{"formula": "hydroxylated (111) surface of MgO with a bridging OH coverage of 13.1 nm⁻²", "case": "O atom (in C2F3O2; bonded to C, and to 3 Mg of the surface) of the adsorbed product of the step OH* + CF3COOH → O2CCF3* + H2O, coverage 1.09 per nm²", "xc": "PBEsol ΔSCF on r2SCAN+rVV10 geometries", "remark": "not checked against measurements; the product may have lower forms", "chemical shift ΔEb of the oxygen 1s binding energy relative to oxygen bonded to carbon in CF3COOH vapour [eV]": -3.79}
{"formula": "HfO2 on (001)-oriented Ge", "case": "O atom (bonded to 1 Ge at 1.73 Å and 1 Hf at 2.14 Å with an angle of 135°; 1.2 Å into the amorphous HfO2 from the interface) in a stack", "xc": "HSE06 ΔSCF", "remark": "atoms' shifts narrowly missed their lab check; one small model of the interface", "O 1s BE shift (reference: mean peak position inside the amorphous HfO2 film) [eV]": -0.07}
{"formula": "bixbyite In2O3", "case": "germanium incorporated on the indium sublattice (Ge_In), charge +1, on the In site with 6 O at 2.18 Å, atom: O with 1 Ge at 1.95 Å and 3 In at 2.20 to 2.29 Å, 2.0 Å from the defect", "xc": "PBEsol ΔSCF on r2SCAN geometries", "remark": "such values missed their lab check", "EB(O 1s) − EB(O 1s, perfect crystal) [eV]": 0.55}
{"formula": "TaN(001)/amorphous Al2O3/TaN(001) with an excess of 4.8 O atoms nm⁻²", "case": "O atom (bonded to 2 Al at 1.74 to 1.79 Å and 1 Ta at 2.09 Å; 1.9 Å into the amorphous Al2O3 from the electrode's outer plane) in a stack", "xc": "LAK ΔSCF on r2SCAN geometries", "remark": "atoms' shifts narrowly missed their lab check; one small model of the interface; the stack has a lower, rebuilt form; the shift's zero is unsure by a few tenths of an eV", "O 1s core-electron binding energy shift (ΔCEBE), zeroed at the mean for amorphous Al2O3 lying 3 to 5.5 Å from the metal [eV]": -0.39}
{"formula": "non-crystalline In-Ga oxide of metal composition In:Ga = 3:1", "case": "O atom (neighbours Ga at 1.88 Å (which has 4 O), In at 2.06 Å (6 O), In at 2.10 Å (5 O)), defect-free, quenched sample 4", "xc": "HSE06 ΔSCF on r2SCAN geometries", "remark": "not checked against measurements; a learned potential made the glass", "XPS chemical shift ΔEb of the O 1s level relative to its mean in the defect-free film [eV]": 0.46}
{"formula": "(100)-oriented Si0.5Ge0.5 with a bare surface (tilted dimers, p(2×2) superstructure)", "case": "O atom (in ClMoO2; bonded to Mo, and to Si of the surface) of reacted MoO2Cl2 (split into ClMoO2 (on Ge and Si) and Cl (on Si)), coverage 0.82 per nm²", "xc": "r2SCAN ΔSCF on r2SCAN+rVV10 geometries", "remark": "not checked against measurements; one random arrangement of the alloy; other products may be lower; less sure, as electrons probably drifted into a level that the hole pulls down", "chemical shift ΔEb of the oxygen 1s binding energy relative to oxygen bonded to molybdenum in MoO2Cl2 vapour [eV]": -2.41, "final-state effect on the O 1s core-electron binding energy shift from O bonded to Mo in gaseous MoO2Cl2 [eV]": -2.08}
{"formula": "amorphous InGaZnO4 of low density (5.24 g/cm³)", "case": "O atom (neighbours Ga at 1.77 Å (which has 4 O), Zn at 1.96 Å (4 O), Zn at 1.99 Å (4 O); 3.01 Å from the defect) at an O vacancy holding one H (charge -1; as H on metal; the missing O was bonded to 2 Ga and 1 Zn; nearest metals Ga at 1.8 Å, Zn at 2.0 Å, Ga at 2.8 Å, Zn at 3.1 Å and Zn at 3.6 Å)", "xc": "HSE06 ΔSCF on r2SCAN geometries", "remark": "not checked against measurements; a learned potential made the glass; it may ionize in a larger cell; metals trap two of the electrons, and in HSE06 such forms are almost never as stable as charge +1; without the cell's charged background, about 0.2 eV higher per unit of positive charge", "XPS chemical shift ΔEb of the O 1s level relative to its mean in the defect-free film [eV]": -0.04}
{"formula": "non-crystalline In-Zn oxide of metal composition In:Zn = 1:1", "case": "O atom (of a hydroxyl; neighbours Zn at 2.06 Å (which has 4 O), In at 2.28 Å (6 O), In at 2.29 Å (6 O); H at 0.972 Å; 0.97 Å from the defect) at interstitial H (charge +1; as a hydroxyl; nearest metals Zn at 2.5 Å, In at 2.6 Å, In at 2.6 Å, Zn at 2.6 Å and Zn at 2.9 Å)", "xc": "r2SCAN ΔSCF", "remark": "a learned potential made the glass; includes a lasting rearrangement of the glass; without the cell's charged background, about 0.2 eV higher per unit of positive charge", "XPS chemical shift ΔEb of the O 1s level relative to its mean in the defect-free film [eV]": 1.71}
{"formula": "pristine GaN(10-10)", "case": "O atom (in Cl2MoO2; bonded to Mo) of reacted MoO2Cl2 (split into ClMoO2 (on Ga and N) and Cl (on Ga)), coverage 1.01 per nm²", "xc": "PBEsol ΔSCF on r2SCAN+rVV10 geometries", "remark": "not checked against measurements; other products may be lower; less sure, as electrons probably drifted into a level that the hole pulls down", "chemical shift ΔEb of the oxygen 1s binding energy relative to oxygen bonded to molybdenum in MoO2Cl2 vapour [eV]": -2.35}
{"formula": "hydroxyl-terminated α-Al2O3(0001) at a bridging OH coverage of 15.3 nm⁻²", "case": "O atom (in C4H10AlO; bonded to C and Al; accepting an H bond from O) of the adsorbed product of the step O-H* + AlMe2(OiPr) → O-AlMe(OiPr)* + CH4, coverage 0.73 per nm²", "xc": "PBEsol ΔSCF on r2SCAN+rVV10 geometries", "remark": "not checked against measurements; the product may have lower forms", "ΔBE(O 1s) vs. O bonded to C and Al in AlMe2(OiPr)(g) [eV]": -1.91}
{"formula": "a-Al2O3 on a-SiO2", "case": "O atom (bonded to 2 Al at 1.74 to 1.75 Å with an angle of 107°; 3.7 Å from the defect's centre; 5.4 Å into the amorphous Al2O3 from the interface) at interstitial H (charge -1; 5.4 Å into the amorphous Al2O3 from the interface) in a stack", "xc": "PBEsol ΔSCF on HSE06 geometries", "remark": "atoms' shifts narrowly missed their lab check; one small model of the interface; includes a wider rearrangement of the stack; atoms move off their sites", "O 1s binding energy shift relative to the average inside the defect-free amorphous Al2O3 [eV]": -1.24, "initial-state (IS) core-level shift ΔEIS of O 1s, with the mean binding energy inside the defect-free amorphous Al2O3 taken as zero [eV]": -0.98, "final-state contribution to the O 1s core-level shift relative to the mean line inside defect-free amorphous Al2O3 [eV]": -0.26}
{"formula": "trimethylsilylated α-cristobalite SiO2(101) (2.4 OSiMe3/nm², 2.4 OH/nm²)", "case": "O atom (in a molecule with no bond to the surface; bonded to H and C; donating an H bond to O) of intact adsorbed acetic acid, coverage 0.61 per nm²", "xc": "HSE06 ΔSCF on r2SCAN+rVV10 geometries", "remark": "not checked against measurements; one of several forms of this termination; at best metastable, as a reacted form is lower", "ΔBE(O 1s) vs. O bonded to H and C in AcOH(g) [eV]": -1.56}